[v2-sregTM] NbTi5C6 (space group C2/m), (010) surface, 4.6 Å film: density of states within about 0.2 eV of the Fermi level = 0.541 states/eV per atom
[SCAN+rVV10] MgSnP, (10-11)-oriented film, ≈8-Å-thick layer, indices in the ordered crystal's lattice basis: density of states within about 0.2 eV of the Fermi level = 0.454 states/eV per atom
[PBEsol] Hf2Pd3Ag (space group P4mm, No. 99): density of states within about 0.2 eV of the Fermi level = 0.373 states/eV per atom, shear modulus (Hill average) = 65.96 GPa, Young's modulus (Hill average) = 175.1 GPa, elastic constant C11 = 218.0 GPa, elastic constant C12 = 159.4 GPa, elastic constant C13 = 121.6 GPa
[HSEsol] NbRuRhAl, (110) film, about 8 Å thick, with Ga for the outermost Al: density of states within about 0.2 eV of the Fermi level = 0.384 states/eV per atom
[PBEsol] (110) Pt3S2Se2Te2 surface (space group C2/m, No. 12), film thickness 11.0 Å: density of states within about 0.2 eV of the Fermi level = 0.449 states/eV per atom
[HSE06] Ir8Rh, (100) film, about 8 Å thick ({110} on the underlying cubic axes): density of states within about 0.2 eV of the Fermi level = 0.882 states/eV per atom
[r2SCAN+SOC] Pt4CuSn (space group C2/m), (100) surface, 8.8 Å film: density of states within about 0.2 eV of the Fermi level = 0.650 states/eV per atom
[rMGGAC] (110) AuAg4 surface (space group I4/m, No. 87), film thickness 9.1 Å: density of states within about 0.2 eV of the Fermi level = 0.308 states/eV per atom
[HSE06] (110) Sc2Zr3Ni2 surface (space group C2/m, No. 12), film thickness 9.3 Å: density of states within about 0.2 eV of the Fermi level = 0.772 states/eV per atom
[PBEsol] (101) Nb5Ga3 surface (space group I4/mcm, No. 140), film thickness 9.0 Å: density of states within about 0.2 eV of the Fermi level = 0.902 states/eV per atom
[TASK] (10-10) SrPtZn surface (space group P-62m, No. 189), film thickness 18.8 Å: density of states within about 0.2 eV of the Fermi level = 0.234 states/eV per atom
[r2SCAN+D3(BJ)] TaNi2S3 (space group P2_1/m, No. 11), 2D sheet, 1L nanosheet: density of states within about 0.2 eV of the Fermi level = 0.740 states/eV per atom
[LDA] (100) CaNiGe surface (space group P4/nmm, No. 129), film thickness 6.2 Å: density of states within about 0.2 eV of the Fermi level = 0.692 states/eV per atom
[mBEEF] HfNbTi3C5 (space group I4mm, No. 107): density of states within about 0.2 eV of the Fermi level = 0.209 states/eV per atom
[r2SCAN] RbMnSe2 (space group I-4m2), (100) surface, 3.9 Å film: density of states within about 0.2 eV of the Fermi level = 0.319 states/eV per atom, spin polarisation near the Fermi level = 99.41 %, largest spin moment on one atom = 3.903 μB
[BLYP+SOC] (10-10) UPtSn surface (space group P-62m, No. 189), film thickness 12.6 Å: density of states within about 0.2 eV of the Fermi level = 1.811 states/eV per atom, largest spin moment on one atom = 2.285 μB, largest orbital moment on one atom, in size = 2.590 μB
[r2SCAN] MoAl (space group P4/nmm, No. 129): density of states within about 0.2 eV of the Fermi level = 0.436 states/eV per atom, mean Fermi velocity = 4.616 10⁵ m/s
[rev-vdW-DF2] Nb2Te (space group P4/nmm, No. 129), 2D sheet, 1L nanosheet: density of states within about 0.2 eV of the Fermi level = 0.752 states/eV per atom
[WC] Ti5AlPb2 (space group I4/mcm), (101) surface, 4.6 Å film: density of states within about 0.2 eV of the Fermi level = 1.466 states/eV per atom
[LDA] Sr3Ca4Zn (space group P4/mmm), (110) surface, 5.5 Å film: density of states within about 0.2 eV of the Fermi level = 1.083 states/eV per atom
[PBEsol] (11-20) HfTiN2 surface (space group R-3m, No. 166), film thickness 4.6 Å: density of states within about 0.2 eV of the Fermi level = 0.594 states/eV per atom
[LDA] (11-20) AlB2-type HfB2 surface, film thickness 7.8 Å: density of states within about 0.2 eV of the Fermi level = 0.455 states/eV per atom
[r2SCAN+SOC] (110) Y4RuPt3 surface (space group P4/mmm, No. 123), film thickness 4.8 Å: density of states within about 0.2 eV of the Fermi level = 0.647 states/eV per atom
[PBEsol] DyAl3 (space group Pm-3m): density of states within about 0.2 eV of the Fermi level = 1.800 states/eV per atom, mean Fermi velocity = 1.588 10⁵ m/s, spin polarisation near the Fermi level = -83.72 %, largest spin moment on one atom = 4.770 μB